First-principles data

We ran r²SCAN+D3(BJ)-ATM on C1 N3 Nb2 Zr2 (11-20) (R3m) (6.4 Å slab) and found that its surface energy is 3.01 J/m^2.